DFT results

Q: What does optB88-vdW give for a two-dimensional crystal of Ta1 Te5 (Cmcm) (2 layers) (remark: doubtful)?
A: The work function is 4.28 eV.

Q: What does r²SCAN give for a (001)-oriented surface of Al1 In6 Mg5 (Immm) (13.6 Å film)?
A: The work function is 3.99 eV.

Task: estimate the r²SCAN result for a (100)-oriented surface of Ba1 N3 V1 (Cmcm) (8.5 Å film) (remark: doubtful: the cells may differ in a second way, such as a distortion that only some of them made, so their differences needn't come from the stated change).
Answer: work function 3.71 eV

Task: estimate the SG4 result for the (100) surface of LaAgGa2Al (I-4m2) (6.4 Å film).
Answer: work function 3.64 eV

Task: estimate the r²SCAN result for the (100) surface of LaCoGeN (P4/nmm) (3.8 Å film).
Answer: work function 2.96 eV

Q: What does PBEsol give for a (110)-oriented surface of Au1 Sb2 Sn4 (C2/m) (7.9 Å film)?
A: The work function is 4.51 eV.

Task: estimate the HSE06 result for a (100)-oriented surface of Rh1 V1 (Cmmm) (11.5 Å film).
Answer: work function 4.57 eV

Q: What does r²SCAN give for a (100)-oriented surface of Au8 Cr1 (I4/mmm) (8.6 Å film)?
A: The work function is 4.98 eV.

Q: What does TASK give for a (100)-oriented surface of Mo2 Pt5 Rh2 (C2/m) (8.2 Å film)?
A: The work function is 4.57 eV.

Task: estimate the HSE06+D3(BJ) result for a two-dimensional crystal of Hf2 Se10 Ti2 V1 (C2/m) (2 layers) (remark: doubtful: this k-mesh is coarse for a metal).
Answer: work function 5.99 eV

Q: What does PBEsol give for a (10-11)-oriented surface of Al4 Cu1 Ni2 (R-3m) (10.4 Å film)?
A: The work function is 4.40 eV.

Q: What does PBEsol give for the (101) surface of Cu2SiSe4 (I-42m) (9.5 Å film)?
A: The work function is 5.42 eV.

Task: estimate the PBEsol result for a (101)-oriented surface of B2 Co1 Fe2 (P4/mbm) (3.8 Å film).
Answer: work function 4.71 eV

Task: estimate the LDA result for the (110) surface of Zr2Pd2AlSb (I-42d) (11.0 Å film).
Answer: work function 4.14 eV

Task: estimate the HISS result for a (10-10)-oriented surface of Ga3 Ni2 Rh1 Zr3 (P-62m) (6.0 Å film).
Answer: work function 3.99 eV

Q: What does r²SCAN give for the (010) surface of Ag5Sn (Cmmm) (12.1 Å film)?
A: The work function is 4.15 eV.

Task: estimate the PBEsol result for a (110)-oriented surface of Ni5 Si2 (Cccm) (10.0 Å film).
Answer: work function 4.86 eV

Task: estimate the PBEsol result for a (001)-oriented surface of Pu1 Si1 (Pnma) (11.2 Å film).
Answer: work function 3.50 eV

Task: estimate the BEEF-vdW result for a (100)-oriented surface of Hf5 N4 (I4/m) (14.2 Å film).
Answer: work function 3.14 eV

Task: estimate the PBEsol result for a (0001)-oriented surface of Co4 Fe3 Ge2 (P-3m1) (14.8 Å film).
Answer: work function 4.00 eV

Task: estimate the vdW-DF3-opt2 result for a (100)-oriented surface of B19 MoRh (Pmma) (13.1 Å film).
Answer: work function 5.00 eV

Q: What does r²SCAN give for a (001)-oriented surface of Mo2 Ta1 Ti1 (Cmcm) (4.5 Å film)?
A: The work function is 4.60 eV.

Task: estimate the PBEsol result for a (100)-oriented surface of Cu2 Mo1 Ti5 (I4/mmm) (8.9 Å film).
Answer: work function 4.28 eV

Q: What does mBEEF give for a (001) film of Ta4Au (about 11 Å thick ({110} on the underlying cubic axes), with Nb for the outermost Ta)?
A: The work function is 4.55 eV.